Within transition-state theory on optB88-vdW//r2SCAN+rVV10 (no better than guessing on published processes), the initial uptake of MoO2Br2 after the inhibitor aniline (100 Pa; a full layer wherever it stays) on Mo(110) (clean) vs. a-SiO2 (4.1 OH nm⁻²) (gas-phase precursor at a pressure of 10 Pa) (remark: r2SCAN+rVV10 missed its lab check on sticking probabilities; first steps on ideal surfaces, not a film's selectivity; one patch of a glass that a learned potential made; the limits are for a further step that takes 1 s or no time; the slab has a lower form; this approach missed its lab check on selectivity) is found to have a lower bound on the base-10 logarithm of the uptake rate on Mo(110) relative to SiO2 at 250 °C of -7.6, a lower bound on the base-10 logarithm of the uptake rate on Mo(110) relative to SiO2 at 400 °C of -5.9, a lower bound on the base-10 logarithm of the uptake rate on Mo(110) relative to SiO2 at 550 °C of -4.8, an upper bound of log_10(r_Mo(110)/r_SiO2), r = uptake rate, at 250 °C of -4.7, an upper bound of log_10(r_Mo(110)/r_SiO2), r = uptake rate, at 400 °C of -3.7 and an upper bound of log_10(r_Mo(110)/r_SiO2), r = uptake rate, at 550 °C of -3.0.